First-principles data

[r2SCAN+rVV10] NbVO4 (Imm2), (100) surface, 8.0 Å thick layer: magnetic moment = 0.3 μ_B/atom
[GGA-PBEsol] Co2Fe3 (Fmmm) (remark: doubtful): magnetic moment = 1.6 μ_B/atom
[PBE+D3(BJ)] VHfS4 (C2/m): magnetic moment = 0.2 μ_B/atom
[GGA-PBE] Ni2Cu3 (Immm), (001) surface, 6.3 Å film (remark: doubtful): magnetic moment = 0.1 μ_B/atom
[GGA-PBE] Fe3Mn2 (Immm), (001) surface, 12.5 Å thick layer (remark: doubtful): magnetic moment = 0.5 μ_B/atom
[r²SCAN] Mn3Si (Fm-3m): magnetic moment = 0.8 μ_B/atom
[GGA-PBE] β-Cu2P2O7 (C2/m), (110) surface, 10.4 Å thick layer: magnetic moment = 0.2 μ_B/atom
[GGA-PBE] Fe2PtPd (Pmmm), (110) surface, 4.3 Å film: magnetic moment = 1.7 μ_B/atom